Simulation summary

1. SiI$_{3}$OC(CH$_{3}$)(CHC(CH$_{3}$)(O))(ads) on IrSi(011) with Si surface termination (axis convention b < a < c): optB88-vdW//rev-vdW-DF2 (remark: the same calculation in rev-vdW-DF2 missed its lab check on binding energies; a lower, chelated state may have been missed) harmonic free energy of adsorption at 10 Pa (200 °C) -1.05 eV, harmonic free energy of adsorption at 10 Pa (300 °C) -0.72 eV, harmonic free energy of adsorption at 10 Pa (400 °C) -0.40 eV
2. NH$_{3}$(ads) on Al$_{3}$Ta(110) with Al termination: optB88-vdW//rev-vdW-DF2 (remark: the same calculation in rev-vdW-DF2 missed its lab check on binding energies) harmonic free energy of adsorption at 10 Pa (200 °C) 0.22 eV, harmonic free energy of adsorption at 10 Pa (300 °C) 0.43 eV, harmonic free energy of adsorption at 10 Pa (400 °C) 0.64 eV
3. CH$_{3}$CH(CH$_{3}$)NCCH$_{2}$* on Ni/Si-terminated NiSi(111): RPBE//rev-vdW-DF2 (remark: the same calculation in rev-vdW-DF2 missed its lab check on binding energies) harmonic free energy of adsorption at 10 Pa (200 °C) 0.26 eV, harmonic free energy of adsorption at 10 Pa (300 °C) 0.57 eV, harmonic free energy of adsorption at 10 Pa (400 °C) 0.88 eV
4. Ru(acac)2(CO)2 adsorbed on Ru(0001), acac: acetylacetonate: r2SCAN+rVV10//rev-vdW-DF2 (remark: the same calculation in rev-vdW-DF2 missed its lab check on binding energies) harmonic free energy of adsorption at 10 Pa (200 °C) -2.10 eV, harmonic free energy of adsorption at 10 Pa (300 °C) -1.74 eV, harmonic free energy of adsorption at 10 Pa (400 °C) -1.39 eV